Computed values

Calculations on Ti on Si's site next to interstitial O in 4H-SiC [P63mc] (in its lowest form at each charge) with HSE06 hybrid DFT (remark: not checked against measurements) yield a lowest of the three principal elastic dipole components, charge +1, Fermi level pinned to the VBM (positive = lattice dilation) of 4.6 eV, a median eigenvalue of P_ij for q = +1 and E_F = E_v (positive = lattice expansion) of 19.9 eV and a P_max(q = +1, E_F = E_VBM), largest eigenvalue of the elastic dipole tensor (positive = expansion) of 37.2 eV.